the reaction Mo(CH2CHCH2)Cp(CO)2* → Mo(CH2CHCH2)Cp(CO)* + CO* on Mo(321) precovered with 1.8 CH2CHCH2 per nm², 1.67 nm² cell
functional: harmonic transition-state theory on optB88-vdW//rev-vdW-DF2
remark: the same calculation in rev-vdW-DF2 missed its lab check on clean surfaces' barriers; the layer rearranges into a higher form than its reference, and a lower one may exist; the search may have missed a lower arrangement of the layer; may be too fast, as any rise to the separated fragments isn't counted
log10 of the reaction probability per collision from the gas (300 °C, if the layer doesn't block it): 0.0

antipolar Pbca polymorph of Hf0.5Zr0.5O2 containing 12.5% tantalum in its cation sublattice and 6.25% nitrogen in its anion sublattice, no applied stress, one SQS realization with cell contents Hf14Zr14Ta4O60N4
functional: HSE06 on r2SCAN+rVV10 geometries
remark: not checked against measurements
energy relative to the polar Pca21 phase: -3.6 meV per formula unit

CHC(O)CCHC adsorbed on Ir(100)
functional: optB88-vdW//rev-vdW-DF2
remark: the same calculation in rev-vdW-DF2 missed its lab check
formation energy (against CH4(g), H2O(g) and H2(g)): 5.06 eV

the aqueous cleavage of the Si-O bond of Si(CH3)2(OH)-OSi(OH)3 (a cluster model of a low-k organosilicate) by HF2⁻ with NH4⁺, 3 further explicit waters, etchant at 1 mol/L, its parts already together, associative path
functional: PBE0-D3(BJ)/SMD//B3LYP-D4
remark: this method missed its lab check; the change with temperature is unreliable
log10 of the Eyring rate per bond in s⁻¹ (80 °C, 1 mol/L of preassociated etchant): 0.8

c-In2O3, Hf-vacancy pair (Hf_In–V_In), charge -1, spin 1/2, on the In site with 6 O at a mean 2.18 Å and the In site with 6 O at a mean 2.19 Å, about C1 symmetry, nucleus: O with 4 In at 2.16 to 2.22 Å, 2.66 Å from the atom with the most spin
functional: PBEsol on HSE06 geometries
remark: this charge is never the stable one
isotropic ¹⁷O hyperfine coupling a: -1.43 MHz
axial ¹⁷O hyperfine coupling b (A∥ = a + 2b): -14.2 MHz
net spin on the atom (in its Voronoi cell): 0.087 electrons

α-cristobalite SiO2(101) surface with 4.9 single silanol groups per nm², band of the O-H stretch of weakly hydrogen-bonded OH bonded to Si (the lower in wavenumber of 2 such; one mode per cell) at the reacting site before the step O-H* + Hf(MeCp)2Me(OMe) → O-Hf(MeCp)Me(OMe)* + MeCpH, supercell cross-section 1.6 nm²
functional: rev-vdW-DF2
mean length of the stretching bonds: 0.981 Å

MoSi2 [I4/mmm, tetragonal], unsupported (110) film with a thickness of 2.94 nm, made, 13-atomic-layer slab, ordered N adsorption on the top side at a coverage of 5.6 × 10¹⁴ atoms/cm², conduction along [1-1-1] at 300 K
functional: RPBE on rescaled r2SCAN geometries
remark: not checked against measurements
ballistic conductance per width: 6.97 G₀/nm
ballistic conductance per cross-sectional area: 0.182 ×10¹⁵ S/m²
ratio to the bulk's ballistic conductance per area: 1.25
ratio to the bulk's conductivity (at the same constant relaxation time): 0.849
ratio to the clean film's ballistic conductance (along the same crystal direction): 0.819

rutile GeO2, substitutional Zn on the Ge site (Zn_Ge), charge 0, spin 1, about Cs symmetry, nucleus: O with 2 Ge at 1.95 to 1.97 Å and 1 Zn at 2.09 Å, with the most spin
functional: r2SCAN on HSE06 geometries
remark: in a test radical the isotropic part was over 25% off the all-electron value
isotropic ¹⁷O hyperfine coupling a: -32.9 MHz
axial ¹⁷O hyperfine coupling b (A∥ = a + 2b): -19.2 MHz

Mo_Cu at the (211) twin boundary in θ-CuAl2, solute on the Cu site 0.7 Å away from the interface plane, boundary area of 0.74 nm² per solute atom
functional: r2SCAN meta-GGA
remark: not checked against measurements
segregation energy from a substitutional site in bulk CuAl2 (negative if bound): -0.42 eV

interstitial In near the interface of a-SiO2 on a-InGaZnO4 (interface model 2), 0.6 Å inside a-SiO2 from interface 1, O coordination number 6 (q = +3) and 6 (q = +1)
functional: HISS
remark: one site in one model; includes a wider rearrangement of the stack; not converged with the cell's size; the same calculation in HSE06 missed its lab check
transition level above valence band of amorphous InGaZnO4 (+3/+1): 2.96 eV

gaseous SiF2(SH), name: difluoro(sulfanyl)silicon
functional: binary-encounter-Bethe (BEB) theory on G0W0 levels//ωB97X-D3(BJ)
remark: not checked against measurements
electron-impact ionization rate coefficient (Maxwellian electrons, kT = 2 eV): 1.9e-16 m³/s
electron-impact ionization rate coefficient (Maxwellian electrons, kT = 3 eV): 1.5e-15 m³/s
electron-impact ionization rate coefficient (Maxwellian electrons, kT = 5 eV): 1e-14 m³/s
electron-impact ionization rate coefficient (Maxwellian electrons, kT = 10 eV): 5.5e-14 m³/s

HfO2:S in the polar Pca21 orthorhombic phase, 1.56% anion-site substitution, Pbcm-mediated uniform switching, O displaced through the metal planes, Hf32O63S supercell, no external stress
functional: r2SCAN+rVV10
volume per cation site (at the transition state): 32.65 Å³
calculated band gap (at the transition state): 4.1 eV